Simulation summary

With PBE+D3(BJ), we obtain for a two-dimensional structure of Sb<sub>2</sub>S<sub>3</sub> (R-3m) (2-layer) an ionization potential (IP) of 5.59 eV.

With DFT-PBEsol, we obtain for a neutral vacant Ga site (Va<sub>Ga</sub>) (site 2 of 3) in InGa<sub>5</sub>N<sub>6</sub> (R3) (relative to the pure elements, supercell of 24 atoms) an E<sub>form</sub> of 7.62 eV.

With DFT-PBE, we obtain for a (100) thin film of Ni<sub>2</sub>GeSi (approximately 9 Å thick, with Ti on the outermost Ge sites) an E<sub>vac</sub> − E<sub>F</sub> of 3.38 eV.

With AM05+U, we obtain for VNbO<sub>4</sub> (Pmn2<sub>1</sub>) a theoretical energy band gap of 0.00 eV.

Calculations on a B20 MnSi(001) slab (film thickness 6.7 Å) with DFT (LDA) yield a net magnetization of 0.83 μB per atom.

Calculations on a CsI<sub>3</sub>(001) slab (Pnma) (film thickness 15.1 Å) with DFT-PBE yield an ionization potential (IP) of 5.95 eV.

With DFT-PBEsol, we obtain for the (100) surface plane of petříčekite (CuSe<sub>2</sub>) (film thickness 7.5 Å) an E<sub>vac</sub> − E<sub>F</sub> of 5.00 eV.

Calculations on Y2ScInN4 (I4/mmm) with PBE0 yield a theoretical energy band gap of 2.03 eV.

Calculations on a SnSi<sub>3</sub>(11-20) slab (P3m1) (6.1 Å thick hydrogen-passivated film) with DFT-PBE yield an electron affinity of 3.15 eV.

Calculations on Ni<sub>2</sub>AuAg (C2/m) with EAM (force field) yield a softest optical mode frequency at q = 0 (negative if unstable) of 91.35 1/cm.

With DFT-PBE, we obtain for TaTe<sub>2</sub> (R-3m) a density of electronic states g(E) within roughly 0.2 eV on either side of the Fermi level of 0.625 states/eV per atom and an average v<sub>F</sub> of 5.129 10⁵ m/s.

Calculations on Cd<sub>2</sub>Zn<sub>2</sub>Se<sub>2</sub>TeS (P3m1) with DFT-PBEsol yield an a-axis length of 4.165 angstrom and a lattice constant c of 13.74 angstrom.